First-principles data

Within r2SCAN, the (113) surface of ScPt5Si (P4/mmm) is found to have a surface energy of 1.99 J m⁻². Within r2SCAN, a Zn₈Be₈Ge₁₅WN₃₂(111) slab (P-4, tetragonal) is found to have a surface energy of 1.82 J m⁻². a L12 LaPb₃(100) slab was studied in r2SCAN, where its surface energy equals 0.60 J m⁻². a Ga₃Al₅Ge₆SiAs₉(33-1) slab (Cm, monoclinic) was studied in r2SCAN, where its surface energy equals 0.78 J m⁻². a wurtzite MnO(10-10) slab was studied in r2SCAN+U, where its surface energy equals 1.02 J m⁻². Within r2SCAN+rVV10, a Mo₃Ga₃Ge₂As(13-1) slab (C2, monoclinic) is found to have a surface energy of 1.85 J m⁻². a Mg₂Pd₄InSn(01-18) slab (R-3m, rhombohedral) was studied in r2SCAN, where its surface energy equals 1.06 J m⁻². a HfTaSi(110) slab (Pnma, orthorhombic) was studied in r2SCAN, where its surface energy equals 2.61 J m⁻². The (130) surface of AcVO4 (P21/c) was studied in r2SCAN, where its surface energy equals 0.67 J m⁻². The (111) surface of B-Nb2O5 (C2/c) was studied in r2SCAN, where its surface energy equals 0.77 J m⁻². Within r2SCAN, the (20-1) surface of Ca7La4Ge6 (C2/m) is found to have a surface energy of 0.73 J m⁻². Within r2SCAN, a Na₃Li(C₂O₄)₂(-111) slab (P1, triclinic) is found to have a surface energy of 0.30 J m⁻². an ordered Mg₀.₅Cd₀.₅As₂(001) slab (P2₁/c, monoclinic) was studied in r2SCAN (remark: perhaps lowered by a distortion), where its surface energy equals 0.47 J m⁻². Within r2SCAN, a HgGa₂O₄(311) slab (Fd-3m, cubic) (remark: may be polar) is found to have a surface energy of 1.10 J m⁻². Within r2SCAN+rVV10, a RbPdGa₄Ge₂(001) slab (P4/mmm, tetragonal) is found to have a surface energy of 0.43 J m⁻². Within r2SCAN, a Ca₂BeZn₃P₄(301) slab (P2₁/m, monoclinic) is found to have a surface energy of 0.64 J m⁻². a Cu₂NiSi(310) slab (Cmce, orthorhombic) (spin polarization neglected) was studied in r2SCAN (remark: perhaps lowered by a distortion), where its surface energy equals 1.53 J m⁻². The (001) surface of GeBr2 (Pnma) was studied in r2SCAN+rVV10, where its surface energy equals 0.09 J m⁻². Within r2SCAN, a WCrCo₂B₂(001) slab (Pmn2₁, orthorhombic) is found to have a surface energy of 3.45 J m⁻². Within r2SCAN, an inverse spinel NiAl₂O₄(110) slab (Imma, orthorhombic) is found to have a surface energy of 1.76 J m⁻². a Zn₄AsS₂Br(102) slab (I-4, tetragonal) was studied in r2SCAN, where its surface energy equals 0.47 J m⁻². an Y₂NiN(010) slab (Cmcm, orthorhombic) (spin polarization neglected) was studied in r2SCAN, where its surface energy equals 1.00 J m⁻². a HoOF(100) slab (Pnma, orthorhombic) was studied in r2SCAN, where its surface energy equals 1.00 J m⁻². Within r2SCAN, a RaPdSi(101) slab (Pnma, orthorhombic) is found to have a surface energy of 0.59 J m⁻². Within r2SCAN, a Hf₃V₂Si₃(21-30) slab (P6₃/mcm, hexagonal) is found to have a surface energy of 2.50 J m⁻². an Au₄In₃Sb₃(10-10) slab (P3m1, trigonal) was studied in r2SCAN, where its surface energy equals 0.52 J m⁻². Within r2SCAN, a Zr₄W₃Re₅(11-26) slab (R-3m, rhombohedral) is found to have a surface energy of 3.01 J m⁻². Within r2SCAN, a Ba₂ScInSnO₃(102) slab (P4/nmm, tetragonal) is found to have a surface energy of 0.56 J m⁻². a ZnMn₃Al₈O₁₆(211) slab (P-4m2, tetragonal) was studied in r2SCAN+U (remark: may be polar), where its surface energy equals 1.81 J m⁻². a Mn₂CrAl(210) slab (Fm-3m, cubic) was studied in r2SCAN, where its surface energy equals 1.79 J m⁻². a CoV₃N₄(10-14) slab (P6₃/mmc, hexagonal) was studied in r2SCAN, where its surface energy equals 2.66 J m⁻². Within r2SCAN, a ZrGe₂(131) slab (Cmcm, orthorhombic) is found to have a surface energy of 1.27 J m⁻².